Simulation summary

We ran r2SCAN+rVV10 on ethanethiol on the clean Cu(111) surface (undissociated, 1.14 molecules/nm²) (remark: this method missed its lab check) and found that its adsorption energy (negative if bound) is -0.93 eV.

We ran B3LYP-D4/C-PCM on water-induced Ge–Si bond scission in aqueous Ge(SiH₃)₂(OH)-SiH₃ (a molecular model of SiGe) (direct pathway with no adduct intermediate, in pure water, 3 extra water molecules treated explicitly) (remark: this method missed its lab check; ωB97M-V's barriers for Ge and SiGe are far above those from measured etch rates) and found that its Gibbs energy rise at 25 °C (between the two points that set ωB97M-V's barrier) is 170.9 kJ/mol.

When the gas-phase reaction NiCl2(py) → NiCl2 + pyridine (py: pyridine) is calculated with CCSD(T)//PBE0-D3(BJ) (remark: the program warned about an electronic state), the bond dissociation enthalpy at 298 K is 157.2 kJ/mol.

When a free-standing (001) film of 6 cation layers cut from polar orthorhombic (Pca21) ZrO2 (polar axis c, with 2 HCl taken up on each face per 27 Å² cell, faces named by its polarization as cut) is calculated with LDA on r2SCAN+rVV10 geometries (remark: not checked against measurements), the energy of the crystal that it was cut from relative to the bulk monoclinic (P21/c) phase is 40.1 meV per cation.

We ran r2SCAN+rVV10 on O₃/a-SiO₂ (dried surface, strained exposed Si, 1.4 free OH nm⁻²) (undissociated, 0.69 molecules/nm²) (remark: one small patch, and a learned potential made the glass; the surface is metastable, as it has a lower form) and found that its net Bader charge on the adsorbate is -0.54 e, its vacuum level shift on adsorption is -0.15 eV and its magnitude of the adsorbate's Hirshfeld spin moment is 0.57 μB.

When the CsCl-type NiAl(110) / 15 atomic planes of Ta-terminated rock-salt TaN(111) / CsCl-type NiAl(110) junction (listed from the bottom up, matched at 8:11:8 surface cells, strained by up to 2.4%, each crystal's close-packed rows turned from the last one's by 8° then 8°) is calculated with r2SCAN + Landauer transport (remark: this method missed its lab check on sharp joins of pure metals; an idealized interface; a layer is distorted or partly rebuilt; a lower structure may exist), the specific resistance is 3.36 fΩ m², the mean electron reflection probability is 77.5 % and the Landauer conductance per area is 0.2309 ×10¹⁵ S/m².

We ran hybrid DFT (HSE06) on a Si dangling bond (backed by three Si, a model of the Pb1 centre) near the interface of model 3 of the SiO₂/Si(001) interface (1.1 Å from interface 1 on the Si side) (remark: one site in one model) and found that its net spin moment (charge state 0) is 1 μB, its length of the Si atom's shortest bond, to Si (charge state 0) is 2.315 Å, its intrinsic atomic orbital (IAO) charge of the Si atom (charge state 0) is -0.11 e and its largest Hirshfeld spin of one atom, on Si (charge state 0) is 0.57 μB.

When the reaction Hf(OtBu)4 → C16H35HfO4* + H* (by C-H scission; Hf(OtBu)4 = tetrakis(tert-butoxo)hafnium) on bare TiSi₂(001) in the C54 phase (A = 1.57 nm² per cell) is calculated with r2SCAN+rVV10 (remark: the slab has a lower form), the Bader charge of the reacting Ti atom at the transition state is 1.39 e, the Bader charge of the reacting C atom at the transition state is -0.34 e and the Bader charge of the reacting H atom at the transition state is -0.29 e.

When Sc₂Ir₅SiB₂ (space group P4/mbm, #127) (relaxed using the r2SCAN functional) is calculated with r2SCAN + Boltzmann transport with a constant mean free path (remark: this method missed its lab check; so anisotropic that a polycrystal's value can lie far from the mean), the apparent carrier density from the size of the mean Hall coefficient at 295 K is 0.952 ×10²² cm⁻³.

When the elementary step CH₃N(CH)CH₃* + * → CH₃N(C)CH₃* + H* on W(110) is calculated with harmonic transition-state theory on RPBE//rev-vdW-DF2, the log10 of the forward rate constant in s⁻¹ (200 °C) is 10.4, the log10 of the forward rate constant in s⁻¹ (300 °C) is 11.0, the log10 of the forward rate constant in s⁻¹ (400 °C) is 11.4 and the log10 of the backward rate constant in s⁻¹ (300 °C, per site at unit coverages) is 4.4.

When the gas-phase dissociation SiH2(NH2) → SiH(NH2) + H is calculated with PBE0-D3(BJ)//ωB97X-D3(BJ) (remark: not checked against measurements), the bond dissociation energy at 0 K is 2.25 eV.

We ran PBEsol on rescaled r2SCAN geometries on cleavage on the (001) plane of Ta-Al compound TaAl₃ (space group I4/mmm, #139) (D022 structure, cut between atomic planes 2.12 Å apart, with Al outermost on one side and Ta and Al on the other) (remark: not checked against measurements) and found that its relaxed work of separation (both faces together, in the 1×1 cell) is 4.41 J/m², its rigid work of separation (both faces together, unrelaxed) is 4.63 J/m² and its peak traction (in rigid separation, estimated at r2SCAN's peak opening) is 29.7 GPa.

We ran ωB97M-V//ωB97X-D3(BJ) on gaseous MnBr(CO) (name: bromo(carbonyl)manganese) (remark: spin-contaminated; the ion may have a lower form) and found that its Mn 3d share of the extra electron's orbital in the relaxed anion is 40 %, its C 2p share of the extra electron's orbital in the relaxed anion is 33 %, its O 2p share of the extra electron's orbital in the relaxed anion is 21 %, its share of the extra electron's orbital in the relaxed anion that lies outside the free atoms' occupied shells is 6 % and its root-mean-square radius of the extra electron's orbital in the relaxed anion is 1.6 Å.

We ran rev-vdW-DF2 on Rh(CH3C(O)CC(CH3)O)(acac)2 adsorbed on Al/Rh-terminated RhAl(110) (acac: acetylacetonate) (remark: the surface itself rearranges; close to its periodic image, so may depend on the cell's size) and found that its longest Rh-O bond length within the adsorbate is 2.32 Å, its longest C-O bond length within the adsorbate is 1.49 Å and its Rh-C bond length within the adsorbate is 2.00 Å.

We ran DFT (r2SCAN) on the nitrogen-on-oxygen substitutional defect in amorphous indium-gallium-zinc oxide (In:Ga:Zn molar ratio of 2:2:1) (oxygen site, original nearest neighbors: Ga 1.79 Å, In 2.10 Å, In 2.12 Å) (remark: a learned potential made the glass; not checked against measurements, and a related check on crystals missed; the RPA puts such levels lower in energy; one site in one model) and found that its transition level below conduction band (+1/-1) is 0.88 eV.

When the reaction N-[C2H6ClSi]* + Hf(NMe2)4 → N-Hf(NMe2)3* + [C2H6ClSi]NMe2 (Hf(NMe2)4 = tetrakis(dimethylamido)hafnium) at a full inhibitor layer of dichlorodimethylsilane (bound by SiMe2Cl2 + H* → SiC2H6Cl* + HCl; 2.6 per nm²) on a-Si₃N₄ with 4.3 NH₂/nm² and 4.3 NH/nm² (at a gas pressure of 10 Pa, in a 1.16 nm² simulation cell) is calculated with transition-state theory on rev-vdW-DF2//r2SCAN+rVV10 (remark: not checked against measurements; from a constrained structure, not a true saddle; its edge-sharing tetrahedra may be unusually reactive; one patch of a glass that a learned potential made; the final products' energy is unknown; the slab has a lower form; with estimated vibrations), the log10 of the net rate per site in s⁻¹, ignoring competing reactions (150 °C) is -55.6, the log10 of the net rate per site in s⁻¹, ignoring competing reactions (250 °C) is -46.3 and the log10 of the net rate per site in s⁻¹, ignoring competing reactions (350 °C) is -39.9.

We ran RPBE at r2SCAN's lattice on B on Ga's site next to F on N's site in wurtzite GaN (space group P63mc) (charge +2, Cs symmetry) and found that its mean distance from B to 3 N neighbours (for the defect's B) is 1.524 Å and its mean distance from F to 3 Ga neighbours (for the defect's F) is 2.110 Å.

When Pt at the Si position in zinc-blende SiGe (ordered alloy, total magnetic moment 1 μB for q = +1 and 2 μB for q = 0) is calculated with hybrid DFT (HSE06) (remark: the same atoms are lower as another defect; the spin is unsure; such values missed their lab check), the emission width at 0 K (electron capture at charge +1) is 0.09 eV and the emission width at 0 K (hole capture at charge 0) is 0.08 eV.

When ZrCl₄(C₂H₄) → ZrCl₄ + C₂H₄ (gas phase) is calculated with B2GP-PLYP-D3(BJ)//ωB97X-D3(BJ) (remark: not checked against measurements), the bond dissociation energy at 0 K is 0.24 eV.

We ran r2SCAN+rVV10 on one H2 molecule in non-crystalline Al₃O₃N (transition state, bottleneck of one cell, ring atoms: 5 Al, 1 N and 4 O, center to nearest atom of unperturbed glass: 1.87 Å, shortest contact: 2.02 Å for H–O) (remark: a learned potential made the glass; bonds of the glass change; for the intact gas, which may also react with the glass) and found that its harmonic wavenumber of the guest with the glass held still (highest mode) is 4420 cm-1, its harmonic wavenumber of the guest with the glass held still (2nd highest mode) is 1000 cm-1, its harmonic wavenumber of the guest with the glass held still (3rd highest mode) is 770 cm-1, its harmonic wavenumber of the guest with the glass held still (4th highest mode) is 550 cm-1 and its harmonic wavenumber of the guest with the glass held still (5th highest mode) is 440 cm-1.

When TiGeSb (space group P4/nmm, #129) (relaxed using the r2SCAN functional) is calculated with DFT-PBEsol, the mean Fermi velocity is 5.34 ×10⁵ m/s.

When the reaction Ti(N(CH3)2)2(NH3)* → Ti(N(CH3)2)(NH3)* + N(CH3)2* on N/Ti-terminated TiN(100) is calculated with rev-vdW-DF2 (remark: a lower path, on which other bonds change too, may exist), the Ti-N distance in the transition state (breaking bond) is 3.44 Å, the magnitude of the transition state's imaginary frequency (rigid slab) is 89 cm-1, the net Bader charge on the adsorbate in the transition state is -0.10 e and the zero-point correction to the forward barrier is -0.07 eV.

We ran RPBE on r2SCAN+rVV10 geometries on the short-circuited CoSi₂/o-HfO₂/CoSi₂ heterostructure (polar Pca2_1 phase, Co-terminated electrodes, all layers (001)-oriented) (thickness = 8 cation planes, misfit strain applied to the fluorite-type CoSi₂ electrodes, abrupt interfaces and a single domain assumed, polarization w.r.t. nonpolar cubic fluorite) (remark: the same calculation in HSE06 missed its lab check; the electrode is strained by up to 5.6%) and found that its electron barrier (interface that the polarization points away from) is 1.83 eV, its electron barrier (interface that the polarization points toward) is 2.98 eV, its hole barrier (interface that the polarization points away from) is 2.81 eV and its hole barrier (interface that the polarization points toward) is 1.66 eV.

We ran ωB97M-V/SMD//B3LYP-D4 with 12 explicit outer waters on the aqueous equilibrium C10H18N2O8²⁺ ⇌ C10H17N2O8⁺ + H⁺ (ligand, in any protonation state: ethylenediaminetetraacetate) (remark: the method's mean absolute error on like measurements is 1.1 log units) and found that its pKa at 25 °C is -1.5 and its standard Gibbs energy of reaction at 25 °C is -8.5 kJ/mol.